Computed values

Calculations on HP1-SiS2 (space group P21/c) (+3.6% shear strain between [010] and [100]) with HSE06+D3 yield a mean nearest-neighbour distance of 2.123 Å, a smallest first-neighbour distance of silicon of 2.120 Å and a longest Si–X distance (X = first-shell neighbor) of 2.132 Å.

Calculations on trigonal In6AsP5 (space group P31m) ([11-20]–[1-100] shear strain: +1.5%) with hybrid DFT (HSE06) yield a mean nearest-neighbour distance of 2.557 Å, a smallest first-neighbour distance of phosphorus of 2.543 Å and a longest P–X distance (X = first-shell neighbor) of 2.566 Å.

With DFT-PBEsol, we obtain for tetragonal Li2MnCl4 (space group I-42m) (+2.4% (001) biaxial strain, out-of-plane dimension fixed) a mean nearest-neighbour distance of 2.350 Å, a smallest first-neighbour distance of lithium of 2.389 Å and a longest Li–X distance (X = first-shell neighbor) of 2.389 Å.

Calculations on InAlPAs (space group Pmm2) (+3% uniaxial strain along [001], other dimensions held) with DFT-PBEsol yield a mean nearest-neighbour distance of 2.476 Å, a smallest first-neighbour distance of indium of 2.570 Å and a longest In–X distance (X = first-shell neighbor) of 2.627 Å.

Calculations on Hf2GeSiO8 (space group P2/m) (on the lattice of Hf2SnSiO8) with DFT (r2SCAN) yield a mean nearest-neighbour distance of 1.931 Å and a mean distance between the germanium site and the 6 closest atoms of 1.972 Å.

With hybrid DFT (HSE06), we obtain for InVO4 (space group I41/a) (+1.5% shear strain between [100] and [001]) a mean nearest-neighbour distance of 1.799 Å, a smallest first-neighbour distance of vanadium of 1.714 Å and a longest V–X distance (X = first-shell neighbor) of 1.721 Å.

With DFT (r2SCAN), we obtain for cubic YNi4Cd (space group F-43m) (+1% (001) biaxial strain, out-of-plane dimension fixed) a mean nearest-neighbour distance of 2.600 Å, a smallest first-neighbour distance of yttrium of 2.900 Å and a longest Y–X distance (X = first-shell neighbor) of 3.039 Å.

Calculations on Mo2VSi2 (space group P4/mbm) (+2.4% biaxial strain in the (001) plane, other dimensions held) with DFT (r2SCAN) yield a mean nearest-neighbour distance of 2.525 Å, a smallest first-neighbour distance of vanadium of 2.577 Å and a longest V–X distance (X = first-shell neighbor) of 2.577 Å.

With DFT (r2SCAN), we obtain for Ruddlesden–Popper Sr3Ti2O7 (-4.5% (110) biaxial strain, out-of-plane dimension fixed) a mean nearest-neighbour distance of 2.039 Å, a smallest first-neighbour distance of strontium of 2.324 Å and a longest Sr–X distance (X = first-shell neighbor) of 2.773 Å.

With HSE06+D3, we obtain for monoclinic NbSI2 (space group C2) (lattice parameters set to NbSBr2 values) a mean nearest-neighbour distance of 2.449 Å and a mean distance between the iodine site and the 2 closest atoms of 2.750 Å.

With DFT-PBEsol, we obtain for Fe2PtNi3 (space group P4/mmm) (-2.4% biaxial strain in the (001) plane, other dimensions held) a mean nearest-neighbour distance of 2.454 Å, a smallest first-neighbour distance of platinum of 2.503 Å and a longest Pt–X distance (X = first-shell neighbor) of 2.606 Å.

Calculations on trigonal Cd2Pb3SnS6 (space group P3m1) (lattice parameters set to Mg2Pb3SnS6 values) with DFT-PBEsol yield a mean nearest-neighbour distance of 2.811 Å and a mean distance between the cadmium site and the 6 closest atoms of 2.723 Å.